| formula | space group | functional | remark | result |
|---|---|---|---|---|
| Ti4CuO2 | Cmcm | r2SCAN | - | absorption cross section per unit volume of a small sphere in water from 400 to 700 nm 16 μm²/μm³; absorption cross section per unit volume of a small sphere in water from 700 to 1350 nm 5.1 μm²/μm³ |
| Mg3CuZn2 | Cmcm | r2SCAN | - | distance between the nearest copper and zinc atoms 2.52 Å; distance between the nearest magnesium and copper atoms 2.56 Å |
| VNi2Ir2 | C2/m | r2SCAN | - | partial DOS of V 3d states at E_F per eV and V atom 1.50; partial DOS of Ni 3d states at E_F per eV and Ni atom 1.15; partial DOS of Ir 5d states at E_F per eV and Ir atom 1.00 |
| LaScZnAl | F-43m | r2SCAN | - | stiffness matrix element C11 89.4 GPa; stiffness matrix element C12 48.0 GPa; stiffness matrix element C44 58.4 GPa |
| Hf2N2S | P-3m1 | HSE06 | - | theoretical bandgap 1.76 eV |
| Sc4MgRh2Ga | R-3m | r2SCAN | - | plasma frequency 3.33 eV; Fermi velocity v_F (rms) 3.84 ×10⁵ m/s; λ × ρ_0 17.9 ×10⁻¹⁶ Ω m²; smallest principal plasma frequency 2.97 eV; largest principal plasma frequency 3.49 eV; resistivity–mean free path product along the best axis 16.6 ×10⁻¹⁶ Ω m² |
| YZr2F11 | Ibam | r2SCAN shifted to the HSE06 gap | - | photon energy at which the direct absorption coefficient reaches 1 μm⁻¹ 8.48 eV; theoretical absorption onset energy minus bandgap 0.28 eV; photon energy at which the direct absorption coefficient reaches 10 μm⁻¹ 8.88 eV; direct absorption coefficient at 589 nm 0.00 per μm; theoretical maximum power conversion efficiency of a 0.5 μm thick solar cell from direct absorption 0.0 % |
| TlWAsO6 | Ima2 | r2SCAN | - | V_zz at the Tl nucleus -2.44 ×10²¹ V/m²; asymmetry parameter of the electric field gradient at Tl 0.78; V_zz at the W nucleus 27.2 ×10²¹ V/m²; asymmetry parameter of the electric field gradient at W 0.59; V_zz at the As nucleus -3.01 ×10²¹ V/m²; asymmetry parameter of the electric field gradient at As 0.25 |
| Ba3Cr(BO3)3 | R-3 | r2SCAN+U | - | distance to the convex hull 0.0 meV per atom; mass per unit volume 5.05 g cm⁻³ |
| Mn2Pd3Pt3 | Pmmm | r2SCAN | metallic, and in good metals electrons carry most of the heat | ratio of bulk modulus to shear modulus 2.79; longitudinal speed of sound 4.46 km/s; transverse sound velocity 2.20 km/s; Debye velocity 2.47 km/s; Debye temperature 299 K; lower limit of lattice thermal conductivity 0.81 W/mK |
| In2CrTe4 | P-3m1 | r2SCAN+rVV10 | - | Bader partial charge averaged over In sites 0.76 e; Bader partial charge averaged over Cr sites 0.95 e; Bader partial charge averaged over Te sites -0.62 e |
| La3MgAg4 | P4/mmm | r2SCAN | - | reflectivity at 450 nm 52 %; reflectivity at 550 nm 54 %; reflectivity at 633 nm 58 %; reflectivity at 650 nm 59 % |
| Ti5Nb5Ge6 | Amm2 | r2SCAN | - | ε_2^inter(3 eV) 16; ε_2^inter(5 eV) 11 |
| Cs3LaPm2S6 | C2/m | r2SCAN+rVV10 shifted to the HSE06 gap | - | n(589 nm, E ⊥ ab) 2.21; refractive index n_b at 589 nm 2.30; refractive index n_a at 589 nm 2.30 |
| NiRuIn2 | P4/mmm | r2SCAN | - | magnitude of e²qQ/h at the Ru site 2.52 MHz; highest Ru NQR frequency 0.756 MHz; V_zz at the In nucleus 8.06 ×10²¹ V/m²; asymmetry parameter of the electric field gradient at In 0.72; magnitude of e²qQ/h at the In site 151 MHz; highest In NQR frequency 24.0 MHz |
| La3NiPd2Sn3 | P-62m | r2SCAN | - | lanthanum 5d occupation number per atom 2.2; DOS-weighted average of E − E_F over occupied La 5d states -2.55 eV; lanthanum 4f occupation number per atom 0.2; DOS-weighted average of E − E_F over occupied La 4f states -2.03 eV; nickel 3d occupation number per atom 8.9; DOS-weighted average of E − E_F over occupied Ni 3d states -1.97 eV |
| BaCrO3 | C2221 | r2SCAN+U | - | bulk modulus 134 GPa |
| PbMgCdCl6 | P-31c | r2SCAN+rVV10 | - | m_e* 1.10 m0 |
| C9H12CuN4O6 | P-1 | r2SCAN+rVV10 shifted to the HSE06 gap | - | refractive index extrapolated to infinite wavelength 1.64; optical dielectric constant 2.69; refractive index at a wavelength of 589 nm 1.66; Δn(λ → ∞) 0.206; birefringence Δn at 589 nm 0.223; Abbe coefficient 42 |
| Co3Ir | Pmmn | r2SCAN | - | average volume of cobalt atoms by Bader partitioning 10.1 Å^3; average volume of iridium atoms by Bader partitioning 16.8 Å^3 |
| C6H12CuN2O8 | Fdd2 | r2SCAN+rVV10 | - | magnitude of e²qQ/h at the Cu site 78.4 MHz; highest Cu NQR frequency 39.3 MHz |
| Sc3Te2S2 | C2/m | r2SCAN | - | reflectivity at 450 nm 31 %; reflectivity at 550 nm 31 %; reflectivity at 633 nm 30 %; reflectivity at 650 nm 30 % |
| La3Ir2Pd2Sn4 | Immm | r2SCAN | - | ε_2^inter(3 eV) 12; ε_2^inter(5 eV) 8.3 |
| C3H9Cl3MnN2O2 | Pca21 | r2SCAN+U+rVV10 | - | band gap pressure coefficient 23.0 meV/GPa; theoretical slope of E_g versus the natural logarithm of volume -0.45 eV; theoretical V(∂E_g^dir/∂V) -0.44 eV; d ln μ/d ln V of the magnetic moment μ 0.01; incompressibility K 19.8 GPa |
| C8H10Br2Cl4N6O2Pd | P-1 | r2SCAN+rVV10 | - | conduction-band density-of-states effective mass 19 m0; conduction band effective density of states N_c at 300 K 2.1e+21 cm⁻³; splitting between the lowest and second-lowest conduction bands 0.76 eV; effective mass (holes) 10 m0; hole density-of-states effective mass 10 m0; hole effective density of states (Nv) at 300 K 8.1e+20 cm⁻³ |
| Pd3Ag3Au2 | Pmmm | r2SCAN | - | plasma frequency 6.10 eV; Fermi velocity v_F (rms) 8.55 ×10⁵ m/s; λ × ρ_0 12.1 ×10⁻¹⁶ Ω m²; smallest principal plasma frequency 5.81 eV; largest principal plasma frequency 6.44 eV; resistivity–mean free path product along the best axis 11.2 ×10⁻¹⁶ Ω m² |
| MnAsSe | Pmn21 | r2SCAN | - | Bader partial charge averaged over Mn sites 1.03 e; Bader partial charge averaged over As sites -0.32 e; Bader partial charge averaged over Se sites -0.70 e |
| Cu3Si | Pmm2 | r2SCAN | - | average volume per atom 11.7 A^3/atom |
| Ba3CuPtO6 | C2/c | r2SCAN+U | - | oxygen 2p occupation number per atom 5.2; barycentre of the filled part of the O 2p band referenced to the valence band edge E_v -2.68 eV |
| Fe2CoPdN | P4/mmm | r2SCAN | - | density of states at the Fermi level 0.53 per eV per atom |
| BaEuAg2As2 | P-3m1 | HSE06 | - | theoretical E_g^dir 0.32 eV |
| CaFeV(P2O7)2 | P1 | r2SCAN+U | - | conduction-band density-of-states effective mass 20 m0; conduction band effective density of states N_c at 300 K 2.2e+21 cm⁻³; energy offset of the next same-spin conduction band 0.00 eV; ΔE from CBM to opposite-spin CBM 1.62 eV; effective mass (holes) 15 m0; hole density-of-states effective mass 8.2 m0 |